DFT results

Task: estimate the r2SCAN meta-GGA result for KNa2CuO2 (space group #107).
Answer: vibrational free energy at 50 K 43 meV atom⁻¹, vibrational free energy at 100 K 39 meV atom⁻¹, vibrational free energy at 200 K 22 meV atom⁻¹, vibrational free energy at 298 K -4 meV atom⁻¹, vibrational free energy at 600 K -125 meV atom⁻¹ and vibrational free energy at 1000 K -344 meV atom⁻¹

Q: What does r2SCAN meta-GGA give for M'-type GdTaO4?
A: The vibrational free energy at 50 K is 66 meV atom⁻¹, the vibrational free energy at 100 K is 64 meV atom⁻¹, the vibrational free energy at 200 K is 54 meV atom⁻¹, the vibrational free energy at 298 K is 37 meV atom⁻¹, the vibrational free energy at 600 K is -52 meV atom⁻¹ and the vibrational free energy at 1000 K is -226 meV atom⁻¹.

Q: What does r2SCAN meta-GGA give for Zn2ScSbO6 (space group #146)?
A: The vibrational free energy at 50 K is 66 meV atom⁻¹, the vibrational free energy at 100 K is 64 meV atom⁻¹, the vibrational free energy at 200 K is 55 meV atom⁻¹, the vibrational free energy at 298 K is 39 meV atom⁻¹, the vibrational free energy at 600 K is -47 meV atom⁻¹ and the vibrational free energy at 1000 K is -217 meV atom⁻¹.

Task: estimate the r2SCAN+U result for MgMo2O4 (space group #227).
Answer: vibrational free energy at 50 K 69 meV atom⁻¹, vibrational free energy at 100 K 68 meV atom⁻¹, vibrational free energy at 200 K 60 meV atom⁻¹, vibrational free energy at 298 K 46 meV atom⁻¹, vibrational free energy at 600 K -33 meV atom⁻¹ and vibrational free energy at 1000 K -194 meV atom⁻¹

Task: estimate the r2SCAN meta-GGA result for CaLa2S4 (space group #122).
Answer: vibrational free energy at 50 K 32 meV atom⁻¹, vibrational free energy at 100 K 29 meV atom⁻¹, vibrational free energy at 200 K 11 meV atom⁻¹, vibrational free energy at 298 K -18 meV atom⁻¹, vibrational free energy at 600 K -149 meV atom⁻¹ and vibrational free energy at 1000 K -382 meV atom⁻¹

Task: estimate the r2SCAN meta-GGA result for Mn3Fe2Ge3 (space group #193).
Answer: vibrational free energy at 50 K 34 meV atom⁻¹, vibrational free energy at 100 K 31 meV atom⁻¹, vibrational free energy at 200 K 15 meV atom⁻¹, vibrational free energy at 298 K -13 meV atom⁻¹, vibrational free energy at 600 K -138 meV atom⁻¹ and vibrational free energy at 1000 K -363 meV atom⁻¹

Task: estimate the r2SCAN meta-GGA result for pyrite-type PdN2 (space group Pa-3).
Answer: vibrational free energy at 50 K 78 meV atom⁻¹, vibrational free energy at 100 K 77 meV atom⁻¹, vibrational free energy at 200 K 67 meV atom⁻¹, vibrational free energy at 298 K 50 meV atom⁻¹, vibrational free energy at 600 K -37 meV atom⁻¹ and vibrational free energy at 1000 K -206 meV atom⁻¹

Q: What does r2SCAN+rVV10 give for W3MoSe4S4 (space group P3m1)?
A: The vibrational free energy at 50 K is 44 meV atom⁻¹, the vibrational free energy at 100 K is 42 meV atom⁻¹, the vibrational free energy at 200 K is 29 meV atom⁻¹, the vibrational free energy at 298 K is 7 meV atom⁻¹, the vibrational free energy at 600 K is -102 meV atom⁻¹ and the vibrational free energy at 1000 K is -305 meV atom⁻¹.

Q: What does r2SCAN meta-GGA give for β-LiAg (space group #221)?
A: The vibrational free energy at 50 K is 36 meV atom⁻¹, the vibrational free energy at 100 K is 30 meV atom⁻¹, the vibrational free energy at 200 K is 8 meV atom⁻¹, the vibrational free energy at 298 K is -23 meV atom⁻¹, the vibrational free energy at 600 K is -162 meV atom⁻¹ and the vibrational free energy at 1000 K is -404 meV atom⁻¹.

Q: What does r2SCAN meta-GGA give for Cu2InBS4 (space group #82)?
A: The vibrational free energy at 50 K is 48 meV atom⁻¹, the vibrational free energy at 100 K is 45 meV atom⁻¹, the vibrational free energy at 200 K is 30 meV atom⁻¹, the vibrational free energy at 298 K is 6 meV atom⁻¹, the vibrational free energy at 600 K is -107 meV atom⁻¹ and the vibrational free energy at 1000 K is -314 meV atom⁻¹.

Q: What does r2SCAN meta-GGA give for CaPtF6 (space group #148)?
A: The vibrational free energy at 50 K is 53 meV atom⁻¹, the vibrational free energy at 100 K is 50 meV atom⁻¹, the vibrational free energy at 200 K is 36 meV atom⁻¹, the vibrational free energy at 298 K is 13 meV atom⁻¹, the vibrational free energy at 600 K is -94 meV atom⁻¹ and the vibrational free energy at 1000 K is -294 meV atom⁻¹.

Task: estimate the r2SCAN+rVV10 result for SrTeS3 (space group #33).
Answer: vibrational free energy at 50 K 30 meV atom⁻¹, vibrational free energy at 100 K 25 meV atom⁻¹, vibrational free energy at 200 K 3 meV atom⁻¹, vibrational free energy at 298 K -30 meV atom⁻¹, vibrational free energy at 600 K -174 meV atom⁻¹ and vibrational free energy at 1000 K -423 meV atom⁻¹

Task: estimate the r2SCAN meta-GGA result for Pb(N3)Cl (space group #11).
Answer: vibrational free energy at 50 K 76 meV atom⁻¹, vibrational free energy at 100 K 72 meV atom⁻¹, vibrational free energy at 200 K 53 meV atom⁻¹, vibrational free energy at 298 K 26 meV atom⁻¹, vibrational free energy at 600 K -94 meV atom⁻¹ and vibrational free energy at 1000 K -305 meV atom⁻¹

Task: estimate the r2SCAN+U result for BaCo3(P2O7)2 (space group P21/c).
Answer: vibrational free energy at 50 K 89 meV atom⁻¹, vibrational free energy at 100 K 87 meV atom⁻¹, vibrational free energy at 200 K 79 meV atom⁻¹, vibrational free energy at 298 K 65 meV atom⁻¹, vibrational free energy at 600 K -12 meV atom⁻¹ and vibrational free energy at 1000 K -165 meV atom⁻¹

Task: estimate the r2SCAN meta-GGA result for Na2Gd2MgSi4O12F2 (space group #14).
Answer: vibrational free energy at 50 K 80 meV atom⁻¹, vibrational free energy at 100 K 79 meV atom⁻¹, vibrational free energy at 200 K 71 meV atom⁻¹, vibrational free energy at 298 K 56 meV atom⁻¹, vibrational free energy at 600 K -24 meV atom⁻¹ and vibrational free energy at 1000 K -182 meV atom⁻¹

Task: estimate the r2SCAN+U result for TbCrO3 (space group #62).
Answer: vibrational free energy at 50 K 67 meV atom⁻¹, vibrational free energy at 100 K 66 meV atom⁻¹, vibrational free energy at 200 K 58 meV atom⁻¹, vibrational free energy at 298 K 43 meV atom⁻¹, vibrational free energy at 600 K -40 meV atom⁻¹ and vibrational free energy at 1000 K -205 meV atom⁻¹